LiGaSe$_2$ (space group I-42d) by PBEsol => incompressibility 39 GPa
Sc$_2$Ni$_3$Rh$_3$B$_4$ (space group Cmmm) by PET-OMat-S (machine-learned potential) => incompressibility 211 GPa
CoGa$_2$ (space group P4/mmm) by PBEsol => incompressibility 136 GPa
Mg$_3$NiSc$_4$ (space group Im-3m) by BEEF-vdW => incompressibility 57 GPa
Cu$_2$GeSe$_3$ (space group P31m) by PET-MAD-S 1.6 (machine-learned potential) => incompressibility 61 GPa
Ba$_3$Si$_5$ (space group P-62m) by HSE06 => incompressibility 43 GPa
Si$_7$Ge (space group I-42m) by r2SCAN => incompressibility 94 GPa
Ti$_3$MoAl$_2$ (space group P-3m1) by EAM (force field) => incompressibility 104 GPa
Al5P4Sb (space group I-4) by PET-OMAD-S (machine-learned potential) => incompressibility 75 GPa
Ba$_2$AlNbO$_6$ (space group Fm-3m) by r2SCAN => incompressibility 175 GPa
Al2NP (space group Cm) by PET-OMAD-S (machine-learned potential) => incompressibility 123 GPa
RuNi3Si8 (space group Pm-3m) by PBEsol => incompressibility 171 GPa
Sr3Mn2O8 (space group R-3m) by PET-OMat-S (machine-learned potential) => incompressibility 78 GPa
HgGaAlTeSe$_3$ (space group P1) by PET-OMAD-S+D3(BJ) (machine-learned potential) => incompressibility 39 GPa
LaMn2AlGaB (space group P4mm) by SevenNet-0 (machine-learned potential) => incompressibility 121 GPa
Cd$_2$InAl$_3$O$_8$ (space group R-3m) by PBEsol => incompressibility 168 GPa
Nb$_8$Cu$_2$AlIn (space group P422) by PBEsol => incompressibility 173 GPa
CaZnGa$_3$ (space group I-4m2) by HSE12 => incompressibility 61 GPa
Rh$_4$SbAs$_3$Se$_4$ (space group R3) by PBEsol => incompressibility 146 GPa
CsZn₄P₂As (space group P4/mmm) by PBEsol => incompressibility 41 GPa
NbCoPtSi2 (space group I-4m2) by PET-OMat-S (machine-learned potential) => incompressibility 192 GPa
LuPd$_2$Ag (space group P4/mmm) by HISS => incompressibility 121 GPa
CsK$_3$H$_4$ (space group I4/mmm) by LDA => incompressibility 18 GPa
Mg3Sn3S4Se2 (space group P3m1) by PET-OMat-S (machine-learned potential) => incompressibility 59 GPa
Cd$_4$MgBeSe$_5$Te (space group Cm) by PBEsol => incompressibility 51 GPa
CaRuNiGa$_2$ (space group I-4m2) by PBEsol => incompressibility 95 GPa
Y$_4$Pd$_3$PtBi$_4$ (space group P-43m) by PBEsol => incompressibility 91 GPa
Pd10ZnHg (space group C2/m) by MACE-MPA-0 (machine-learned potential) => incompressibility 143 GPa
Sn$_6$Se$_5$Te (space group C2/m) by PET-OMAD-S (machine-learned potential) => incompressibility 49 GPa
Cd$_2$Hg$_3$S$_3$Se$_2$ (space group Imm2) by PET-OMat-S (machine-learned potential) => incompressibility 47 GPa
Ga$_5$PAs$_4$ (space group R3m) by PBEsol => incompressibility 72 GPa
CsBiSeS (space group Cm) by PBEsol => incompressibility 37 GPa